DFT results

r²SCAN+U run on triclinic La2MgMoO6 (P-1) finished: formation enthalpy = -3.18 eV/atom
r²SCAN+rVV10 run on rhombohedral K5CuSb2 (R-3m) finished: magnetic moment = 0.00 Bohr magnetons per atom
r2SCAN run on tetragonal Pr2CdSi2 (P4/mbm), (210) face finished: specific surface energy = 1.14 J/m²
r2SCAN run on orthorhombic Ba2Zn3Si (Fmmm) finished: magnetic moment = 0.00 Bohr magnetons per atom
r²SCAN+rVV10 run on Cu4Sn7S16 (R-3m) finished: computed band gap = 0.65 eV; vs measured: band gap 0.8 eV (trigonal)
r²SCAN+rVV10 run on tetragonal RbNdTe4 (P4/nbm) (remark: 4f moments left out) finished: magnetic moment = 0.00 Bohr magnetons per atom
r²SCAN+rVV10 run on Sc6ReSb2 (P-62m) finished: bulk modulus = 83 GPa
r2SCAN run on tetragonal Fe5Ni3 (P4/mmm) finished: largest local moment = 2.95 Bohr magnetons, saturation magnetisation μ_0M_s = 2.09 T, magnitude of the spin polarization at the Fermi level = 65 %, energy change from FM to the most stable non-FM ordering = 81 meV per magnetic atom; vs measured: Fe0.625Ni0.375 (alloy): saturation moment per atom 1.914 μB (2 K, mean moment, mainly fcc)
r2SCAN run on rhombohedral Sr24PaV15O64 (R3m) finished: formation enthalpy = -3.12 eV/atom
HSE06 with spin-orbit coupling where it matters, averaged at 300 K, over all directions run on tetragonal BaAg2GeS4 (I-42m) finished: ⟨mh*⟩ (HSE06) = 0.57 m_e
r2SCAN run on monoclinic neodymium niobate, (010) face finished: H2O adsorption energy at a metal or metalloid cation site = -1.04 eV, NH3 adsorption energy at a metal or metalloid cation site = -0.97 eV, H2O adsorption energy minus NH3 adsorption energy on a metal/metalloid cation = -0.06 eV
HSE06 run on Ca2Ge3O8 (C2/m) finished: magnetic moment = 0.00 Bohr magnetons per atom
DD-r²SCANH with spin-orbit coupling run on monoclinic ZrNbO4F (Cc) finished: Eg^dir − Eg (DD-r2SCANH) = 0.20 eV
PBEsol run on cubic Ta3Ga2N (P4_132) finished: G = 111 GPa, Young's modulus = 286 GPa
HSE06 run on tetragonal Ba24ZrSn7O40 (I-4m2) finished: magnetic moment = 0.00 Bohr magnetons per atom
r²SCAN+rVV10 run on Hg2I3Br (Cm) finished: bulk modulus = 11 GPa
the study of a defect (r²SCAN+rVV10, along one configuration coordinate) run on 4H-tin disulfide, Y atom occupying a Sn lattice site (Y_Sn) finished: full width at half height of the defect luminescence band at 300 K = 0.41 eV, Huang-Rhys factor of the defect = 18.0
the study of a defect (r²SCAN, against HSE06's band edges) run on In6MoO12 (R-3), interstitial Ag finished: defect formation energy for a midgap Fermi level, minimized over the allowed atomic chemical potentials = 2.18 eV, interstitial formation energy at mid-gap (elemental reference) = 2.18 eV
r2SCAN run on Mg16S15Cl (I-43m), (100) surface finished: specific surface energy = 0.75 J/m²
r2SCAN run on monoclinic KLiTiO3 (C2/c) finished: formation enthalpy = -2.76 eV/atom
the study of a defect in HSE06 (with r²SCAN's lattice and size correction) run on Ca2Nb2O7 (P21), Si on Nb's site finished: EC − ED (HSE06) = 2.74 eV, HSE06 defect acceptor level above the VBM = 1.99 eV, HSE06-calculated depth ΔE of the deepest defect level from the closer of Ec and Ev = 1.99 eV
r2SCAN run on monoclinic Au9Sn (C2/m) finished: G = 12 GPa, Young's modulus = 34 GPa
r2SCAN run on cubic ScRu2Sb (Fm-3m), (111) face finished: specific surface energy = 2.28 J/m²
r2SCAN run on rhombohedral Nb8Rh (R-3), (3-2-12) face finished: work function Φ = 3.75 eV
r2SCAN run on Zr8ON2 (C2/m) finished: crystal density = 6.66 g/cm^3, decomposition energy (negative if stable) = 10 meV atom⁻¹, cohesive energy = 6.57 eV/atom, DOS(EF) = 0.58 per eV per atom
r2SCAN run on orthorhombic Ba2ZnO3 (Pnma), (013) face finished: specific surface energy = 0.56 J/m²
r2SCAN run on LaIr3 (R-3m), (0001) surface finished: specific surface energy = 1.71 J/m²
DD-RSH-CAM with spin-orbit coupling run on orthorhombic BaAg2SiS4 (I222) finished: computed bandgap difference (lowest direct − fundamental, DD-RSH-CAM) = 0.30 eV
r2SCAN run on rhombohedral Sc2Zn16Ge (R3m), (02-21) face finished: specific surface energy = 1.10 J/m²
r2SCAN run on FeSiB (Cmcm) finished: crystal density = 5.26 g/cm^3, decomposition energy (negative if stable) = 291 meV atom⁻¹, cohesive energy = 5.11 eV/atom, DOS(EF) = 0.33 per eV per atom
r2SCAN run on Y4MgS2 (Cmcm) (remark: the magnetic order is undecided) finished: magnetic moment = 0.07 Bohr magnetons per atom
r²SCAN+rVV10 run on Ta6W (R-3) finished: volume per atom = 17.5 A^3/atom